Calculated properties

With r²SCAN shifted to the HSE06 gap, we obtain for F5IRb2 (space group P-1) a direct-transition absorption onset at α = 1 × 10⁴ cm⁻¹ of 4.86 eV, a calculated blueshift of the absorption onset from the bandgap of 0.15 eV, a direct-transition absorption onset at α = 10 × 10⁴ cm⁻¹ of 6.51 eV, an α_dir(589 nm) of 0.00 per μm and a photovoltaic efficiency limit of a 0.5 μm film from direct optical transitions of 0.0 %.